DFT results

Compound; System; Functional; Remark; Electron barrier (interface that the polarization points away from) [eV]; Electron barrier (interface that the polarization points toward) [eV]; Hole barrier (interface that the polarization points away from) [eV]; Hole barrier (interface that the polarization points toward) [eV]
tetragonal (P4mm) BaTiO3(001) sandwiched between short-circuited Ag(001) electrodes; 16 cation planes thick, ending in TiO2 below and BaO above, fcc Ag strained to fit the film, abrupt single-domain model, polarized toward the top interface; PBEsol on r²SCAN+rVV10 geometries; "the same calculation in HSE06 missed its lab check; carriers spilled into the film in r2SCAN+rVV10, so barriers and fields reflect a pinned band edge, not the interface"; -0.11; -0.11; 1.94; 1.93
capacitor stack at 0 V (film: wurtzite AlN (0001), both electrodes: B-terminated ZrB2 (0001)); 8 cation layers thick, AlB2-type ZrB2 strained to match the film, abrupt interfaces, single domain; PBEsol in Quantum ESPRESSO on r²SCAN+rVV10 geometries; the same calculation in HSE06 missed its lab check; 1.66; 3.00; 2.59; 1.25
a shorted capacitor of tetragonal (P4mm) PbTiO3 (001) between SrO-ended SrVO3(001) electrodes; 17 cation planes thick, ending in TiO2, cubic perovskite SrVO3 strained to fit the film, abrupt single-domain model; LDA on r²SCAN+rVV10 geometries; "the same calculation in HSE06 missed its lab check; sensitive to spin; carriers spilled into the film in r2SCAN+rVV10, so barriers and fields reflect a pinned band edge, not the interface"; 0.66; -0.49; 0.91; 2.05
(001)-oriented SrRuO3/P4mm-BaTiO3/SrRuO3 heterostructure with RuO2-terminated electrodes under short-circuit boundary conditions; 17 cation planes thick, ending in BaO, cubic perovskite SrRuO3 strained to fit the film, abrupt single-domain model, with Sr in place of all the outermost cations at its top interface, polarized toward the top interface; HSE06 band edges on the r²SCAN+rVV10 line-up; "this method missed its lab check; sensitive to spin"; 1.47; 0.72; 1.84; 2.59
short-circuited RuO2(100)/ZrO2(001)/RuO2(100) capacitor with a polar Pca2_1 film and O-terminated electrodes; 8 cation planes thick, rutile RuO2 strained to fit the film, abrupt single-domain model, polarization counted from cubic fluorite, polarity named as it started; RPBE on r²SCAN+rVV10 geometries; "the same calculation in HSE06 missed its lab check; the film's middle turned into the tetragonal phase; an electrode reconstructed; sensitive to spin"; 2.42; 2.48; 1.74; 1.68
a shorted capacitor of polar (Pca21) Hf0.5Zr0.5O2 (001) between TiN(110) electrodes; 8 cation planes thick, ordered alloy, rock-salt TiN strained to fit the film, abrupt single-domain model, polarization counted from cubic fluorite; TASK on r²SCAN+rVV10 geometries; the same calculation in HSE06 missed its lab check; 2.10; 0.91; 3.20; 4.40
a shorted capacitor of wurtzite AlN (0001) between Nb-ended NbN(111) electrodes; 8 cation planes thick, rock-salt NbN strained to fit the film, abrupt single-domain model; PBEsol in Quantum ESPRESSO on r²SCAN+rVV10 geometries; "the same calculation in HSE06 missed its lab check; an electrode reconstructed"; 2.32; 1.83; 1.88; 2.36
Pca2_1 ZrO2(111) ferroelectric capacitor with W(111) electrodes under short-circuit boundary conditions; 6 cation layers thick, bcc W strained to match the film, single domain with abrupt interfaces, polarization relative to cubic fluorite; PBEsol with a finer k-mesh on r²SCAN+rVV10 geometries; "the same calculation in HSE06 missed its lab check; the electrode is strained by up to 7.2%"; 0.67; 0.82; 3.20; 3.04
MFM capacitor of tetragonal (P4mm) KNbO3 (001) with its Rh-terminated RhAl(001) top and bottom electrodes shorted; film: 17 cation layers, termination: KO, electrodes: RhAl (CsCl prototype) strained to the film, model: abrupt single-domain; PBEsol on r²SCAN+rVV10 geometries; "the same calculation in HSE06 missed its lab check; the electrode is strained by up to 5.6%; carriers spilled into the film in r2SCAN+rVV10, so barriers and fields reflect a pinned band edge, not the interface"; 0.69; -0.09; 0.86; 1.64
short-circuited Ru(0001)/Pca2_1-Hf0.5Zr0.5O2(111)/Ru(0001) heterostructure; 6 cation layers, ordered alloy, hcp Ru strained to match the film, abrupt interfaces, single domain, P referenced to cubic fluorite, 1/2 extra N per outermost cation at the top interface, P pointing away from that interface; r²SCAN+rVV10; the same calculation in HSE06 missed its lab check; 2.12; 2.03; 2.46; 2.55
VN(111)/Pca2_1-ZrO2(111)/VN(111) junction in short circuit with V termination of both electrodes; 6 cation monolayers, rocksalt VN epitaxially strained to the ferroelectric, atomically sharp interfaces, monodomain, P referenced to the Fm-3m fluorite phase; PBEsol on r²SCAN+rVV10 geometries; "the same calculation in HSE06 missed its lab check; the electrode is strained by up to 6.5%; an electrode reconstructed; the film became distorted at an interface"; 0.59; 0.85; 3.22; 2.95
capacitor stack at 0 V (film: wurtzite Al0.67Sc0.33N (0001), both electrodes: Ti-terminated TiB2 (0001)); single-domain ordered alloy film of 8 cation planes, less abundant cation in zigzag chains, atomically sharp contacts to AlB2-type TiB2 strained to the film; spin-polarized r²SCAN+rVV10 on geometries relaxed without spin; "the same calculation in HSE06 missed its lab check; the electrode is strained by up to 6.8%; sensitive to spin"; 0.53; 1.62; 2.89; 1.80
tetragonal (P4mm) PbTiO3(001) sandwiched between short-circuited Pt(001) electrodes; 17 cation planes thick, ending in PbO, fcc Pt strained to fit the film, abrupt single-domain model, with Sr in place of all the outermost cations at its top interface, polarized away from the top interface; PBEsol on r²SCAN+rVV10 geometries; the same calculation in HSE06 missed its lab check; 1.33; 0.72; 0.35; 0.96
short-circuited WN(0001)/Hf0.5Zr0.5O2(001)/WN(0001) capacitor with a polar Pca2_1 film and N-terminated electrodes; monodomain ordered-alloy ferroelectric 8 cation layers thick, NiAs-type WN constrained to its in-plane lattice, abrupt interfaces, polarization with respect to Fm-3m fluorite; self-consistent HSE06 on r²SCAN+rVV10 geometries; "the same calculation in HSE06 missed its lab check; the electrode is strained by up to 7.2%; the relaxation didn't fully converge; an electrode reconstructed; a hybrid is unreliable in the metal"; 1.67; 3.39; 4.13; 2.42
(001)-oriented SrNbO3/P4mm-PbTiO3/SrNbO3 heterostructure with SrO-terminated electrodes under short-circuit boundary conditions; 17-cation-layer film, TiO2 termination, SrNbO3 (cubic perovskite) strained to the film lattice, abrupt monodomain model; spin-polarized r²SCAN+rVV10 on geometries relaxed without spin; "the same calculation in HSE06 missed its lab check; sensitive to the k-mesh; carriers spilled into the film in r2SCAN+rVV10, so barriers and fields reflect a pinned band edge, not the interface"; -0.02; -0.49; 1.93; 2.40
wurtzite-type GaN(0001) layer contacted on both sides by grounded WSi2(110) electrodes; 8 cation planes thick, tetragonal WSi2 strained to fit the film, abrupt single-domain model; RPBE on r²SCAN+rVV10 geometries; "the same calculation in HSE06 missed its lab check; the electrode is strained by up to 6.1%; an electrode reconstructed; in GaN, electron barriers came out too high and hole barriers too low"; 0.34; 1.20; 1.66; 0.80
MFM capacitor of tetragonal (P4mm) BaTiO3 (001) with its Co-terminated CoAl(001) top and bottom electrodes shorted; 16 cation planes thick, ending in TiO2 below and BaO above, CsCl-type CoAl strained to fit the film, abrupt single-domain model, polarized away from the top interface; HSE06 band edges on the r²SCAN+rVV10 line-up; "this method missed its lab check; sensitive to spin; carriers spilled into the film in r2SCAN+rVV10, so barriers and fields reflect a pinned band edge, not the interface"; 0.92; 0.33; 2.40; 2.99
TaC/Al0.75Sc0.25N/TaC stack in short circuit ((0001)-oriented wurtzite film, Ta-terminated (111) electrodes); 8 cation layers, ordered alloy whose minority cations form zigzag chains, rocksalt TaC pseudomorphic to the film, single ferroelectric domain, abrupt junctions; RPBE on r²SCAN+rVV10 geometries; the same calculation in HSE06 missed its lab check; 1.48; 0.65; 2.12; 2.95
a shorted capacitor of wurtzite GaN (0001) between W-ended WN(0001) electrodes; 8 cation planes thick, NiAs-type WN strained to fit the film, single domain; RPBE on r²SCAN+rVV10 geometries; "the same calculation in HSE06 missed its lab check; an interface reacted; carriers spilled into the film in r2SCAN+rVV10, so barriers and fields reflect a pinned band edge, not the interface; in GaN, electron barriers came out too high and hole barriers too low"; -0.44; 0.12; 2.44; 1.88
tetragonal (P4mm) KNbO3(001) sandwiched between short-circuited Ag(001) electrodes; 17 cation planes thick, ending in KO, fcc Ag strained to fit the film, abrupt single-domain model; RPBE on r²SCAN+rVV10 geometries; "the same calculation in HSE06 missed its lab check; sensitive to the k-mesh; carriers spilled into the film in r2SCAN+rVV10, so barriers and fields reflect a pinned band edge, not the interface"; 1.70; 1.00; -0.06; 0.63
a shorted capacitor of tetragonal (P4mm) BaTiO3 (001) between Ru-ended RuAl(001) electrodes; 17 cation planes thick, ending in BaO, CsCl-type RuAl strained to fit the film, abrupt single-domain model; PBEsol with a finer k-mesh on r²SCAN+rVV10 geometries; "the same calculation in HSE06 missed its lab check; the electrode is strained by up to 5.9%; carriers spilled into the film in r2SCAN+rVV10, so barriers and fields reflect a pinned band edge, not the interface"; 0.05; -0.12; 1.77; 1.94
a shorted capacitor of wurtzite GaN (0001) between Nb-ended NbN(111) electrodes; 8 cation planes thick, rock-salt NbN strained to fit the film, single domain; r²SCAN+rVV10; "the same calculation in HSE06 missed its lab check; an interface reacted; a band edge is near the Fermi level in r2SCAN+rVV10, so carriers may spill into the film; in GaN, electron barriers came out too high and hole barriers too low"; 0.65; 0.19; 1.69; 2.15
CoSi2(001)/Pca2_1-ZrO2(001)/CoSi2(001) junction in short circuit with Co termination of both electrodes; thickness = 8 cation planes, misfit strain applied to the fluorite-type CoSi2 electrodes, abrupt interfaces and a single domain assumed, polarization w.r.t. nonpolar cubic fluorite; PBEsol in Quantum ESPRESSO on r²SCAN+rVV10 geometries; the same calculation in HSE06 missed its lab check; 1.25; 2.27; 2.62; 1.60
tetragonal (P4mm) BaTiO3(001) sandwiched between short-circuited Pt(001) electrodes; ferroelectric thickness 17 cation layers, TiO2 terminal planes, -1% strain along both in-plane axes, fcc platinum contacts strained to match the film, ideally abrupt interfaces, one domain; PBEsol on r²SCAN+rVV10 geometries; "the same calculation in HSE06 missed its lab check; sensitive to the k-mesh; carriers spilled into the film in r2SCAN+rVV10, so barriers and fields reflect a pinned band edge, not the interface"; 0.34; -0.32; 1.49; 2.15
t-KNbO3(001) (space group P4mm) between TiN(001) electrodes in short circuit; 17 cation planes thick, ending in NbO2, rock-salt TiN strained to fit the film, abrupt single-domain model; PBEsol with a finer k-mesh on r²SCAN+rVV10 geometries; "the same calculation in HSE06 missed its lab check; the electrode is strained by up to 6.0%; sensitive to the k-mesh; carriers spilled into the film in r2SCAN+rVV10, so barriers and fields reflect a pinned band edge, not the interface"; -0.26; -0.33; 1.80; 1.88
a shorted capacitor of wurtzite AlN (0001) between Ti-ended TiN(111) electrodes; 10 cation planes thick, rock-salt TiN strained to fit the film, abrupt single-domain model; TASK on r²SCAN+rVV10 geometries; "the same calculation in HSE06 missed its lab check; sensitive to spin"; 2.71; 3.29; 3.31; 2.73
MFM capacitor of tetragonal (P4mm) KNbO3 (001) with its Ir-terminated IrAl(001) top and bottom electrodes shorted; film: 17 cation layers, termination: NbO2, electrodes: IrAl (CsCl prototype) strained to the film, model: abrupt single-domain; r²SCAN+rVV10; "the same calculation in HSE06 missed its lab check; the electrode is strained by up to 6.1%; sensitive to the k-mesh; carriers spilled into the film in r2SCAN+rVV10, so barriers and fields reflect a pinned band edge, not the interface"; 0.12; -0.53; 1.86; 2.51
short-circuited W(110)/Pca2_1-Hf0.5Zr0.5O2(001)/W(110) heterostructure; 8 cation planes thick, ordered alloy, bcc W strained to fit the film, abrupt single-domain model, polarization counted from cubic fluorite, with Nb in place of all the outermost cations and 1/2 O added for each outermost cation at its top interface, polarized toward the top interface; r²SCAN+rVV10; the same calculation in HSE06 missed its lab check; 1.56; 1.52; 3.05; 3.08
short-circuited Ta(110)/wurtzite GaN(0001)/Ta(110) capacitor; 8 cation planes thick, bcc Ta strained to fit the film, single domain; r²SCAN+rVV10; "the same calculation in HSE06 missed its lab check; an interface reacted; carriers spilled into the film in r2SCAN+rVV10, so barriers and fields reflect a pinned band edge, not the interface; in GaN, electron barriers came out too high and hole barriers too low"; -0.43; 1.01; 2.72; 1.27
VN(111)/Pca2_1-HfO2(111)/VN(111) junction in short circuit with N termination of both electrodes; 6 cation monolayers, rocksalt VN epitaxially strained to the ferroelectric, atomically sharp interfaces, monodomain, P referenced to the Fm-3m fluorite phase; LDA on r²SCAN+rVV10 geometries; "the same calculation in HSE06 missed its lab check; the electrode is strained by up to 7.3%; an electrode reconstructed; sensitive to the k-mesh; sensitive to spin"; 1.36; 1.55; 2.93; 2.74
short-circuited WN(0001)/HfO2(111)/WN(0001) capacitor with a polar Pca2_1 film and W-terminated electrodes; single-domain film of 6 cation layers, sharp interfaces, WN (NiAs structure) strained to the film lattice, P relative to cubic fluorite; r²SCAN+rVV10; "the same calculation in HSE06 missed its lab check; the electrode is strained by up to 5.0%"; 1.62; 2.34; 3.32; 2.60
a shorted capacitor of tetragonal (P4mm) KNbO3 (001) between Al(001) electrodes; 17 cation planes thick, ending in NbO2, fcc Al strained to fit the film, abrupt single-domain model; PBEsol on r²SCAN+rVV10 geometries; "the same calculation in HSE06 missed its lab check; sensitive to the k-mesh; carriers spilled into the film in r2SCAN+rVV10, so barriers and fields reflect a pinned band edge, not the interface"; -0.39; -0.36; 1.94; 1.91